Calculated properties

yttrium hafnate pyrochlore, neutral vacancy on the O sublattice (V_O), O-rich chemical potentials
functional: r2SCAN meta-GGA
defect formation enthalpy ΔHf: 4.84 eV

Tb3Se4 (space group I-43d), neutral Se vacancy, Se-rich
functional: r²SCAN+rVV10
defect formation enthalpy ΔHf: 3.58 eV

rhombohedral La3N2 (space group R-3m, rhombohedral), neutral vacancy on the N sublattice (V_N), N-rich chemical potentials
functional: r2SCAN meta-GGA
defect formation enthalpy ΔHf: 3.54 eV

rhombohedral Sr6HoSc(BO3)6 (space group R-3, rhombohedral), neutral vacancy on the O sublattice (V_O), O-rich chemical potentials
functional: r2SCAN meta-GGA
defect formation enthalpy ΔHf: 6.64 eV

rhombohedral Bi8Te3 (space group R-3m, rhombohedral), neutral vacancy on the Bi sublattice (V_Bi), Bi-rich chemical potentials
functional: r²SCAN+rVV10
defect formation enthalpy ΔHf: 0.39 eV

orthorhombic ThPtAl4 (space group Cmcm, orthorhombic), neutral vacancy on the Al sublattice (V_Al), Al-rich chemical potentials
functional: r2SCAN meta-GGA
defect formation enthalpy ΔHf: 1.32 eV

monoclinic cadmium orthovanadate (space group P2_1, monoclinic), neutral vacancy on the O sublattice (v_O), O-rich chemical potentials
functional: r2SCAN meta-GGA
defect formation enthalpy ΔHf: 4.14 eV

rhombohedral Ca3SnTe4 (space group R-3m, rhombohedral), neutral vacancy on the Sn sublattice (V_Sn), Sn-rich chemical potentials
functional: r2SCAN meta-GGA
defect formation enthalpy ΔHf: 1.16 eV

monoclinic Y3Zr2N4 (space group C2/m, monoclinic), neutral vacancy on the N sublattice (V_N), N-rich chemical potentials
functional: r2SCAN meta-GGA
defect formation enthalpy ΔHf: 4.41 eV

orthorhombic CaPtZn2 (space group Cmcm, orthorhombic), neutral vacancy on the Ca sublattice (V_Ca), Ca-rich chemical potentials
functional: r2SCAN meta-GGA
defect formation enthalpy ΔHf: 2.51 eV

tetragonal Cu2GaAlSe4 (space group I-4, tetragonal), neutral vacancy on the Se sublattice (V_Se), Se-rich chemical potentials
functional: r2SCAN meta-GGA
defect formation enthalpy ΔHf: 3.19 eV

monoclinic lanthanum monosilicate (space group P2_1/c, monoclinic), neutral vacancy on the O sublattice (V_O), O-rich chemical potentials
functional: r2SCAN meta-GGA
defect formation enthalpy ΔHf: 5.80 eV

monoclinic Cu2CdSnTe3Se (space group Cm, monoclinic), neutral vacancy on the Cu sublattice (V_Cu), Cu-rich chemical potentials
functional: r2SCAN meta-GGA
defect formation enthalpy ΔHf: 0.21 eV

monoclinic AgHgS (space group C2/m, monoclinic), neutral vacancy on the S sublattice (V_S), S-rich chemical potentials
functional: r²SCAN+rVV10
defect formation enthalpy ΔHf: 1.53 eV

orthorhombic Y2AlSe (space group Cmcm, orthorhombic), neutral vacancy on the Al sublattice (V_Al), Al-rich chemical potentials
functional: r2SCAN meta-GGA
defect formation enthalpy ΔHf: 2.19 eV

monoclinic Sn3SbSe6 (space group P2_1/m, monoclinic), neutral vacancy on the Se sublattice (V_Se), Se-rich chemical potentials
functional: r²SCAN+rVV10
defect formation enthalpy ΔHf: 0.77 eV